Calculated properties

| Formula | Symmetry | Functional | Remark | Band gap of a free layer in HSE06 [eV] |
|---|---|---|---|---|
| β-indium monoselenide | P6₃/mmc | the single-layer tool (HSE06, on r2SCAN+rVV10's structure) | - | 2.44 |
| monoclinic DyBr₂Cl | C2/m | hybrid DFT (HSE06) | 4f levels left out | 5.41 |
| hexagonal GaTe | P63/mmc | the single-layer tool (HSE06, on r2SCAN+D3's structure) | - | 2.24 |
| Si2Te | P-1 | the single-layer tool (HSE06, on r2SCAN+D4's structure) | - | 1.18 |
| AsSe2 | C2 | the single-layer tool (HSE06, on r2SCAN+D4's structure) | - | 2.56 |
| rhombohedral BiSbTe₃ | R3m | the single-layer tool (HSE06, on r2SCAN+rVV10's structure) | - | 1.20 |
| monoclinic Sb₄Te₅Se | P2/m | the single-layer tool (HSE06, on r2SCAN+rVV10's structure) | - | 0.94 |
| orpiment (As2S3) | P21/c | the single-layer tool (HSE06, on r2SCAN+D4's structure) | - | 3.21 |